interstitial H near the interface of SiO2 on the polar faces of 4H-SiC, 1.0 Å into the 4H-SiC from interface 1, the Si face, (0001), of 4H-SiC against SiO2, bonded to 1 C + 1 Si at charge +1, bonded to 3 Si at charge -1 | HSE06 (remark: one site in one model; a metastable level; its depth differs with its charge; this method missed its lab check; includes rebonding) | vertical transition level for charge -1 to 0 above the VBM of 4H-SiC: 0.46 eV | relaxation energy after the vertical transition from charge -1 to 0: 0.81 eV | mass-weighted structural difference between the equilibrium geometries in charge states 0 and -1: 6.0 amu^½ Å
silicon dangling bond back-bonded to three carbon atoms near the interface of Al₂O₃ with the (0001) face of 4H-SiC, in the 4H-SiC, 0.9 Å away from interface 1 with Al₂O₃, Si face (0001) | HSE06 (remark: one site in one model; this method failed its lab check) | vertical transition level for charge +1 to 0 above the VBM of 4H-SiC: 2.82 eV | relaxation energy after the vertical transition from charge +1 to 0: 1.17 eV | vertical transition level for charge 0 to +1 above the VBM of 4H-SiC: 0.50 eV | relaxation energy after the vertical transition from charge 0 to +1: 1.15 eV | mass-weighted structural difference between the equilibrium geometries in charge states +1 and 0: 2.5 amu^½ Å